First-principles data

When ordered Hg$_{0.2}$Cd$_{0.8}$Te (space group I$\bar{4}$m2, no. 119) is calculated with r2SCAN+rVV10, the ρ$_{calc}$ is 6.18 g/cm^3, the energy relative to the most stable decomposition products is 2 meV atom⁻¹ and the cohesive energy is 2.30 eV/atom. We ran r2SCAN+U+rVV10 on the (10$\bar{1}$) facet of monoclinic sodium nickel oxide and found that its ionization potential (IP) is 4.80 eV. We ran r²SCAN on Y$_2$S$_3$ (yttrium sulfide) (space group Fddd, no. 70) and found that its bulk modulus B is 53 GPa. When FeRh$_3$ (space group I4/mmm, no. 139) is calculated with r²SCAN, the modulus of rigidity (G) is 116 GPa and the tensile modulus is 300 GPa. When orthorhombic perovskite sodium zinc fluoride is calculated with r2SCAN+rVV10, the electron effective mass for density of states calculations is 0.50 m₀, the hole density-of-states effective mass is 6.06 m₀, the smallest splitting between the lowest and next conduction bands near the conduction band minimum is 2.53 eV, the effective electron mass m$_n$* in the direction of lowest mass is 0.50 m₀, the effective electron mass m$_n$* in the direction of largest mass is 0.51 m₀ and the energy of the lowest opposite-spin conduction state above the conduction band minimum is 0.00 eV. When MgCdTeSe (space group R3m) is calculated with HSEsol, the volume per atom is 30.0 Å^3/atom. When Pt$_5$Be$_4$Cd (space group P4/mmm, no. 123) is calculated with LDA, the bulk modulus B is 229 GPa. We ran r²SCAN on CuHg$_2$InS$_4$ (space group I$\bar{4}$, no. 82) and found that its bulk modulus B is 65 GPa. We ran r²SCAN on the (101) facet of KVMoO$_6$ (space group Pnma, no. 62) and found that its ionization potential (IP) is 6.78 eV. We ran r2SCAN+rVV10 on MgIn$_2$Te$_4$ (magnesium indium telluride) (space group I$\bar{4}$, no. 82) and found that its modulus of rigidity (G) is 14 GPa and its tensile modulus is 37 GPa. We ran r²SCAN on the (331) facet of Zr$_2$RuOs (space group Fm$\bar{3}$m, no. 225) and found that its E$_{surf}$ is 2.57 J/m². We ran r²SCAN on the (211) facet of HoTl (space group Pm$\bar{3}$m, no. 221) and found that its workfunction is 3.35 eV. We ran HSE06 on ordered CuGa$_{0.5}$Al$_{0.5}$S$_2$ (space group I$\bar{4}$, no. 82) and found that its calculated direct gap E$_g$^dir is 2.61 eV and its calculated E$_g$ (with SOC) is 2.61 eV. When the (01$\bar{1}$5) facet of CdGaSbTe (space group R3m, no. 160) is calculated with r2SCAN+rVV10 (remark: may be polar), the E$_{surf}$ is 0.60 J/m². We ran r2SCAN+rVV10 on HgCd$_2$TeSe$_2$ (space group Cmc2$_1$, no. 36) and found that its bulk modulus B is 50 GPa. When ScB$_3$O$_6$ (space group C2, no. 5) is calculated with r²SCAN, the volume per atom is 11.5 Å^3/atom.